Simulation summary

compound & case & theory & remark & result \\
\hline
h-BN-like bulk AlN (layers kept flat) with 2.08% cation-site Be and 2.08% anion-site O substitution & σ = 0, single SQS configuration, Al47BeN47O & HSE06 on r2SCAN+rVV10 geometries & this method missed its lab check & theoretical E_g (counting any defect levels) 4.8 eV \\
polar orthorhombic (Pca21) ZrO2 with Sr on 3.12% of the cation sites and compensating vacancies on 1.56% of the O sites & (111) film at -1% biaxial strain, one quasi-random Zr31SrO63 cell, lowest unconstrained path found for polarization reversal in 32 formula units & HSE06 on r2SCAN+rVV10 geometries & - & theoretical E_g (at the transition state) 5.3 eV \\
polar orthorhombic (Pca21) ZrO2 with In on 6.25% of the cation sites and compensating vacancies on 1.56% of the O sites & stress-free, one quasi-random Zr30In2O63 cell, uniform polarization reversal through the tetragonal structure & HSE06 on r2SCAN+rVV10 geometries & - & theoretical E_g (at the transition state) 5.0 eV \\
tetragonal (P42/nmc) HfO2:Ba with Ba at a cation-site fraction of 3.12% and compensating V_O at an O-site fraction of 1.56% & film constrained in plane to the (001) net of the polar phase, biaxially strained by 0%, own lowest-energy orientation, alloy modeled by one Hf31BaO63 SQS & r2SCAN+rVV10 & not checked against measurements; the tetragonal cell is distorted, and is tetragonal only on average & theoretical E_g (counting any defect levels) 4.8 eV \\
rutile TiO2 & (100) film strained 50% of the way to the lattice of MoO2, space group Pnnm & DD-PBE0 on r2SCAN+rVV10 geometries & not checked against measurements & theoretical E_g 3.1 eV \\
GaN (wurtzite), In content 33.3% of cation sites & film orientation (0001), biaxial strain +1%, one Ga32In16N48 SQS, switching path: uniform, via layered hexagonal & HSE06 on r2SCAN+rVV10 geometries & - & theoretical E_g (at the transition state) 2.3 eV \\
rutile-phase TiO2 doped substitutionally with 1 Be in place of Ti and interstitially with 2 H per 16 formula units & most favorable arrangement found, P1 symmetry, no external stress & PBEsol & not checked against measurements; the rutile cell is partly reconstructed; the rutile cell can't hold a distortion that may lower it & theoretical E_g 2.0 eV \\
wurtzite Al0.75Sc0.25N alloyed with Si at 2.08% of the metal sites and C at 2.08% of the non-metal sites & σ = 0, single SQS configuration, Al35Sc12SiCN47 & HSE06 & this method missed its lab check & theoretical E_g (counting any defect levels) 4.2 eV \\